At the r2SCAN meta-GGA level, a neutral Ag vacancy in AgGa3Al [P63mc] (40-atom cell, from the pure elements) shows a ΔEf of 0.3 eV.